| Crystal | Space group | Case | Method | Calculated widest gap near the Fermi level [eV] | Calculated gap between filled and empty levels [eV] | experimental value |
|---|---|---|---|---|---|---|
| Ag1 In1 Se3 Zn1 | No. 8 | - | HISS | 1.348 | 1.348 | - |
| Bi1 O1 Se1 | No. 139 | F(O), 1 in 10 | hybrid DFT (HSE06) | 0.959 | 0.000 | - |
| La1 Lu1 O3 | No. 62 | P(O) (4-fold site), 1 in 24 | r²SCAN+D3(BJ)-ATM | 2.829 | 0.677 | undoped La1 Lu1 O3 (perovskite, Pnma): optical gap = 5.6 eV |
| ordered In0.4Al0.6P0.2As0.8 | No. 119 | - | hybrid DFT (HSE06) | 1.760 | 1.760 | - |
| BeAg2GeSe4 | I-4 | S substituting for Se, 1 in 16 | hybrid DFT (HSE06) | 1.746 | 1.746 | - |
| Rb2PdHg2Cl8 | C2/m | neutral Pd-on-Hg antisite, 26-atom cell | DD-RSH-CAM | 5.699 | 5.699 | - |
| Y3In3Ga2N8 | Pm | neutral In vacancy (site 3 of 3), 32-atom cell | GW (G0W0 from r²SCAN) | 1.012 | 1.012 | - |
| O4 Rh1 Sb1 | No. 14 | - | PBEsol+U | 0.307 | 0.307 | - |